DFT results

At the rev-vdW-DF2 level, SiH2I2 adsorbed on Si-terminated tetragonal MoSi2(112) precovered with 4.0 PF3 per nm² (1.24 nm² cell) (remark: the surface itself rearranges; the layer rearranges into a lower form than its reference; an adsorbed state may be short-lived; the layer has a lower arrangement that the search missed; the search may have missed a lower arrangement of the layer) shows a shortest I–Si bond length between adsorbate and surface of 3.13 angstrom, a largest I-Si bond length inside the adsorbate of 2.50 angstrom and a largest Si-H bond length inside the adsorbate of 1.49 angstrom.